Computed values

A substitutional Cl impurity at the C site in 3C-SiC (in its lowest form at each charge) was studied in DD-r2SCAN (remark: not checked against measurements), where its isotropic elastic dipole in charge state +3 with the Fermi level at the VBM (positive for lattice expansion) equals 15.2 eV. Within r²SCAN, hafnium nickel antimonide (Hf<sub>5</sub>NiSb<sub>3</sub>) [P6<sub>3</sub>/mcm] (r2SCAN structure) is found to have a Sharvin conductance per unit area through the (0001) plane of 0.607 ×10¹⁵ S/m², a Sharvin conductance per unit area through the (10-10) plane of 0.275 ×10¹⁵ S/m², a Sharvin conductance per unit area through the (11-20) plane of 0.275 ×10¹⁵ S/m² and a Sharvin conductance per unit area through the (10-11) plane of 0.511 ×10¹⁵ S/m². The (001) surface of WSi2 [I4/mmm] (outer planes as cut: W/Si/Si/W at depths of 0.0/1.3/2.6/3.9 Å, axes: 3.2 × 3.2 × 7.9 Å) was studied in RPBE//rev-vdW-DF2 (remark: not checked against measurements), where its work function Φ equals 4.20 eV. As measured, WSi2 (I4/mmm) has a work function of 4.62 eV. Within transition-state theory on rev-vdW-DF2//r2SCAN+rVV10, the reaction Ru(tmm)(CO)3 → Ru(tmm)(CO)2* + CO (Ru(tmm)(CO)3 = tricarbonyl(trimethylenemethane)ruthenium) at a full inhibitor layer of (dimethylamino)trimethylsilane (bound by SiMe3(NMe2) + H* → SiC3H9* + C2H7N; 0.7 per nm²) on methylated amorphous SiO2 (a model of SiOCH), with 2.8 Si-CH3 and 1.4 OH per nm² (1.45 nm² cell, gas at 10 Pa) (remark: not checked against measurements; one patch of a glass that a learned potential made; the slab may have a lower form; with estimated vibrations) is found to have an Arrhenius E<sub>a</sub> of the reaction from the adsorbed state at 250 °C of 1.89 eV, a base-10 logarithm of the unimolecular rate constant from the adsorbed state in s⁻¹ at 250 °C of -5.1, a log k<sub>b</sub> (base 10, backward reaction, s⁻¹) at 250 °C of 11.0, a −k<sub>B</sub> d ln k<sub>des</sub>/d(1/T) of the gaseous product at 250 °C of 0.16 eV, a decadic logarithm of the rate constant for release of the gaseous product from the surface in s⁻¹ at 250 °C of 12.4 and a log10 of the reactive uptake coefficient at 250 °C of -19.1. w-Ga<sub>0.75</sub>Sc<sub>0.25</sub>N:Al with Al at 33.3% of cation sites (stress-free, one quasi-random Ga20Al16Sc12N48 cell, single domain) was studied in r2SCAN+rVV10 (remark: not checked against measurements), where its elastic tensor component C<sub>11</sub> equals 315 GPa, its elastic tensor component C<sub>12</sub> equals 146 GPa, its elastic tensor component C<sub>13</sub> equals 124 GPa, its elastic tensor component C<sub>33</sub> equals 263 GPa and its elastic tensor component C<sub>44</sub> equals 90 GPa. Within r2SCAN + T-matrix and Boltzmann transport, a P substitutional in Ge (charge +1, no free-carrier scattering) (remark: this method missed its lab check on dopants that give free carriers) is found to have a critical defect concentration for a 10% drop in κ<sub>L</sub> at 300 K of 7.9e+19 cm^-3. Within B2GP-PLYP-D3(BJ)//ωB97X-D3(BJ), gaseous LaHCl2 (name: dichlorohydridolanthanum) (remark: not checked against measurements) is found to have a vertical ionization energy of 9.38 eV, an IE_ad of 8.56 eV, a vertical EA of 1.17 eV, an EA (adiabatic) of 1.25 eV and a vertical detachment energy (VDE) of the anion of 1.36 eV. gaseous CHCl2I (name: dichloroiodomethane) was studied in B2GP-PLYP-D3(BJ)//ωB97X-D3(BJ) (remark: not checked against measurements), where its vertical EA equals 0.14 eV and its adiabatic EA (anion relaxes to weakly associated fragments) equals 1.50 eV. Within r²SCAN, the anti-phase boundary on the (110) plane in aluminum antimonide (AlSb) [F-43m] (under 2% tensile biaxial strain in the plane) is found to have an excess volume per unit fault area, ΔV/A of 0.053 Å. Within LDA, NaCl-type GaN with zinc substituting for 2.08% of the cations and oxygen for 2.08% of the anions (stress-free, one quasi-random Ga47ZnN47O cell) (remark: not checked against measurements) is found to have a unit-cell dimension a of 4.185 Å. Within HSE06-D3(BJ)//r2SCAN+rVV10, the reaction MoCl5 → MoCl4* + Cl* at a full inhibitor layer of aniline (bound by aniline + OH* → C6H6N* + H2O; 2.7 per nm²), less one molecule per cell, on a-TiO<sub>2</sub> (4.1 OH/nm²) (1.46 nm² cell) (remark: not checked against measurements; one patch of a glass that a learned potential made) is found to have an E<sub>TS</sub> relative to the separated reactants of -0.79 eV, an activation energy from the adsorbed state of 1.24 eV, a transition-state energy difference between the inhibited and uninhibited surfaces (inhibited − uninhibited, each at its best site) of 0.78 eV and an adsorbed-product state energy with respect to the isolated reactants of -1.62 eV. HCl adsorption on Si(100)-2×1 with a single Br on each atom of every dimer (coverage 0.85 per nm², intact) was studied in RPBE-D3//r2SCAN+rVV10 (remark: not checked against measurements), where its energy of adsorption, negative when adsorption is favorable equals -0.18 eV. Within B3LYP-D4/C-PCM, the second transition state in the aqueous cleavage of the Ti-N bond of Ti(OH)3-NHTi(OH)3 (a cluster model of the oxidised surface of a nitride of Ti) by NH2OH (by its O) (3 further explicit waters, etchant at 1 mol/L, a path on which the metal first binds the new group; at this point: H transfer) is found to have a Ti–N(leaving group) distance of 2.159 Å and an absolute value of the imaginary frequency of 661 1/cm. A substitutional Na impurity at the Ga site in gallium nitride (GaN) was studied in DD-RSH-CAM, where its (+1/0) charge transition level above the VBM equals 1.02 eV, its donor ionization energy (+1/0) equals 2.61 eV, its acceptor ionization energy (0/-1) equals 1.31 eV, its (0/-1) charge transition level below the CBM equals 2.32 eV, its (-1/-2) charge transition level above the VBM equals 1.64 eV and its (-1/-2) charge transition level below the CBM equals 2.00 eV. planar-constrained hexagonal h-GaN with 16.7% of the cations replaced by Er (stress-free, one quasi-random Ga40Er8N48 cell) was studied in r²SCAN (remark: not checked against measurements), where its total energy difference with respect to the wurtzite phase equals 365.8 meV per formula unit. CsCl-type MgPd [Pm-3m] (r2SCAN structure) was studied in r2SCAN+SOC (remark: the lattice has imaginary phonons at 295 K in one or more functionals), where its mean Fermi velocity v<sub>F</sub> equals 9.80 ×10⁵ m/s. An ordered monolayer of the alcohol C8H18O (R-OH → RO* + ½ H2, R = octyl) on bare Co(0001) (4.76 molecules per nm², 1 per cell) was studied in r2SCAN+rVV10 on rev-vdW-DF2 geometries (remark: not checked against measurements), where its per-molecule reaction energy ΔE<sub>r</sub> (from the uncoated surface and gaseous reactant, ΔE<sub>r</sub> < 0 favorable) equals -1.42 eV and its substrate workfunction (WF) before SAM deposition equals 5.11 eV. Within one-shot HSE06 on r2SCAN+rVV10 orbitals and geometries, a (10-10)-cut slab of B4 (wurtzite, P63mc) ZnO with 6 cationic layers and vacuum on both sides (2×1 cell, with 5 H2O taken up on each face per 34 Å² cell) (remark: this method missed its lab check; some molecules are loosely bound and turn easily; sensitive to the arrangement of H; the k-mesh can miss a band edge) is found to have an ionization energy from the bulk VBM averaged over both surfaces of 7.38 eV. A substitutional Hg impurity at the Ga site in indium gallium zinc oxide (InGaZnO<sub>4</sub>) [P2/m] (Ga and Zn ordered in rows, charge -1, atom: Ga with 5 O at 1.88 to 1.97 Å, 3.2 Å from the defect) was studied in PBEsol ΔSCF on r2SCAN geometries (remark: such values missed their lab check, which had only other elements), where its ΔBE(Ga 2p) vs. defect-free bulk equals -0.59 eV. Gd-doped tetragonal (P42/nmc) Hf<sub>0.5</sub>Zr<sub>0.5</sub>O<sub>2</sub> with Gd on 12.5% of cation sites and compensating vacancies on 3.12% of O sites (stress-free, one quasi-random Hf14Zr14Gd4O62 cell) was studied in r2SCAN+rVV10 (remark: the tetragonal cell is distorted, and is tetragonal only on average; nearer to cubic than to tetragonal), where its Gd effective coordination number equals 7.5, its mean interatomic distance from Gd to its bonded neighbors equals 2.348 Å, its Hf effective coordination number equals 6.7, its mean interatomic distance from Hf to its bonded neighbors equals 2.133 Å, its Zr effective coordination number equals 7.0 and its mean interatomic distance from Zr to its bonded neighbors equals 2.167 Å. Within LAK on r2SCAN geometries, an O atom (bonded to 3 In; 3.42 Å from the defect) at an O vacancy (charge +2; the missing O was bonded to 2 In and 2 Zn; nearest metals In at 2.4 Å, Zn at 2.5 Å, Zn at 2.5 Å, In at 2.7 Å and Zn at 3.0 Å) in amorphous mixed oxide of indium, gallium and zinc in the atomic proportions 5:1:3 (remark: such values missed their lab check; a learned potential made the glass; the sign means little, as η is near 1) is found to have an electric quadrupole coupling constant C_Q of the O-17 nucleus of 3.72 MHz. Within LC-ωPBE-D3(BJ)/SMD//B3LYP-D4 with no outer waters, the formation of [Fe(CH<sub>3</sub>N<sub>5</sub>)(OH)(H<sub>2</sub>O)<sub>4</sub>]²⁺ from [Fe(H<sub>2</sub>O)<sub>6</sub>]³⁺ and CH<sub>2</sub>N<sub>5</sub>⁻ in aqueous solution with release of H<sub>2</sub>O (ligand, in any protonation state: 5-aminotetrazolate) (remark: the same calculation in ωB97M-V/SMD missed its lab check; the method's mean absolute error on like measurements is 8.8 log units) is found to have a log stability constant (log₁₀ K) at 25 °C of 20.2. Within HSE06 ΔSCF on r2SCAN geometries, an In atom (neighbours O at 2.08, 2.11, 2.11, 2.15 and 2.21 Å; nearest metal In at 3.12 Å; 2.4 Å from the defect) at interstitial H (charge +1; as a hydroxyl; nearest metals In at 2.4 Å, In at 2.4 Å, In at 2.8 Å, In at 2.9 Å and In at 3.3 Å) in In<sub>2</sub>O<sub>3</sub> (amorphous) (remark: not checked against measurements; a learned potential made the glass; without the cell's charged background, about 0.2 eV higher per unit of positive charge) is found to have a core-electron binding energy shift ΔCEBE of In 3d from the In mean in the defect-free film of 0.12 eV. cobalt phosphide (CoP<sub>3</sub>) [Im-3] was studied in optB88-vdW//rev-vdW-DF2 (remark: not checked against measurements), where its Δ<sub>f</sub>H at T = 298 K, harmonic, referenced to Co(s) + black P equals -0.497 eV atom⁻¹. *CH<sub>3</sub>CC → *CH<sub>2</sub>CC + *H on theta-CuAl<sub>2</sub>(001) (Al-terminated) was studied in RPBE//rev-vdW-DF2 (remark: the surface itself rearranges), where its transition-state energy relative to the adsorbed reactant equals 1.13 eV. The reaction C6H13S* + H2 → HexSH + H* at a full inhibitor layer of hexanethiol (bound by HexSH → C6H13S* + ½ H2; 6.1 per nm²) on bare copper(111) (1.48 nm² cell) was studied in RPBE//r2SCAN+rVV10 (remark: r2SCAN+rVV10 missed its lab check on layers' densities and losses), where its adsorbed-product state energy with respect to the isolated reactants equals 0.86 eV, its energy of the separated products relative to the separated reactants equals -1.00 eV and its by-product desorption energy equals -1.86 eV. the gas-phase reaction e + LaS → La⁺ + S + 2e was studied in CCSD(T)//ωB97X-D3(BJ) (remark: not checked against measurements; an atom's spin-orbit lowering may be too small), where its 0 K thermochemical threshold energy equals 11.37 eV. Within transition-state theory on r2SCAN+rVV10, the reaction Hf-O + NH3 → Hf-NH2 + H-O of one molecule with one Hf-O bond in amorphous HfO2 (at one 2.2 Å bond picked as typical, with the attacked Hf bonded to 6 O, and the leaving O to 4 Hf at angles of 99°, 102° and 105° to the bond) (remark: not checked against measurements; a learned potential made the glass; other bonds change too; the search is unsure in glasses with a metal; includes the molecule's move from another atom, where it may react more easily; the attacked bond doesn't fully break; no tunnelling or back reaction) is found to have a common logarithm of the rate constant in s⁻¹ at T = 400 °C, given a molecule neighboring the bond of -9.1 and a common logarithm of the rate constant in s⁻¹ at T = 900 °C, given a molecule neighboring the bond of 0.3. Within r²SCAN, monoclinic (P21/c) HfO2 with Si on 6.25% of the cation sites (clamped to the polar phase's (001) plane at +1% biaxial strain, in its own lowest orientation, one quasi-random Hf30Si2O64 cell) (remark: not checked against measurements) is found to have a calculated electronic band gap (counting any defect levels) of 4.83 eV. Within ωB97X-D3(BJ), the metathesis reaction TiBr<sub>4</sub> + BCl<sub>3</sub> → TiBr<sub>3</sub>Cl + BBrCl<sub>2</sub> in the gas phase is found to have an entropy change at 298 K and 1 bar from the separated reactants to the singlet activated complex of step 2 of 2 of -156.3 J/(mol K) and a zero-point part of the activation enthalpy with respect to the separated reactants in step 2 of the 2-step singlet mechanism of -0.1 kJ mol⁻¹. The O–vacancy pair in diamond (C) (charge -2, spin 1, about Cs symmetry, nucleus: C with 4 C at 1.53 to 1.55 Å, 2.43 Å from the atom with the most spin) was studied in DD-PBE0 on HSE06 geometries, where its isotropic ¹³C hyperfine coupling constant equals 14.5 MHz, its dipolar ¹³C hyperfine coupling constant T (A∥ = a<sub>iso</sub> + 2T) equals 1.90 MHz and its site spin magnetisation (Voronoi-cell integration) equals 0.029 electrons. C<sub>6</sub>H<sub>6</sub>* dissociation to cyclo[CCHCHCHCHCH]* and H* over Ni(111) was studied in harmonic transition-state theory on r2SCAN+rVV10//rev-vdW-DF2 (remark: the same calculation in rev-vdW-DF2 missed its lab check on barriers), where its log₁₀ of the forward rate constant k<sub>f</sub> (s⁻¹) at 200 °C equals 2.6, its log₁₀ of the forward rate constant k<sub>f</sub> (s⁻¹) at 300 °C equals 4.6, its log₁₀ of the forward rate constant k<sub>f</sub> (s⁻¹) at 400 °C equals 6.0, its log10 k<sub>b</sub> (s⁻¹ per site, unit coverages) at 300 °C equals 9.6 and its base-10 logarithm of the reactive sticking coefficient at 300 °C equals 0.0.